DFT results

Crystal; Space group; Functional; Result; experiment
potassium aluminum molybdate; P-3m1; r2SCAN meta-GGA; ΔHf -2.44 eV per atom; -
TiPN3; Pmc2_1; DD-r2SCANH; theoretical bandgap energy 1.95 eV; -
Zn3LuNa2Ge3; P3m1; r2SCAN meta-GGA; net magnetic moment μ 0.00 μB per atom; -
SnWNb4C4; P-6m2; r2SCAN meta-GGA; net magnetic moment μ 0.00 μB per atom; -
Zr2CuSe4; Fd-3m; r2SCAN meta-GGA; mean atomic volume 23.1 Å³/atom; -
Na2CO3; Cc; PBEsol, of the electrons alone; "index of refraction (n) 1.540; birefringence Δn 0.155"; Na2CO3 (phase not stated): refractive index = 1.535 (at 589 nm, anisotropic crystal)
scheelite SrWO4; I41/a; HSE06 hybrid DFT; theoretical minimum direct band gap 6.07 eV; -
TiSrCl6; P1; r2SCAN meta-GGA; "theoretical density 2.63 g/cm3; energy relative to competing phases 42 meV per atom; cohesive energy 3.96 eV per atom"; -